First-principles data

- W<sub>2</sub>Mo<sub>3</sub>NbCN<sub>5</sub> in Pm: r2SCAN+SOC density of states N(E) averaged over approximately E<sub>F</sub> ± 0.4 eV 0.413 states/eV per atom
- Zn<sub>4</sub>WHf in F-43m: mTASK (remark: doubtful: the average over energy may be far from the value at the Fermi level itself, and can even change the other way) density of states N(E) averaged over approximately E<sub>F</sub> ± 0.4 eV 0.467 states/eV per atom
- Ir<sub>3</sub>CoCr<sub>4</sub>C<sub>2</sub> in Cm: GGA-PBEsol density of states N(E) averaged over approximately E<sub>F</sub> ± 0.4 eV 0.907 states/eV per atom, near-E<sub>F</sub> spin polarization -0.38 %, energy relative to the composition-weighted average of Cr<sub>2</sub>Ir<sub>2</sub>C and Cr<sub>2</sub>Co<sub>2</sub>C in their R-3m forms -6.203 meV/atom
- V<sub>2</sub>MgO<sub>4</sub> in Imma, O-site S (next to 2 Mg and 2 V), substituted fraction x = 1/16: AM05 density of states N(E) averaged over approximately E<sub>F</sub> ± 0.4 eV 0.488 states/eV per atom, near-E<sub>F</sub> spin polarization 92.71 %, net spin magnetic moment per cell 16 μB, max. atomic spin moment m<sub>s</sub> 2.036 μB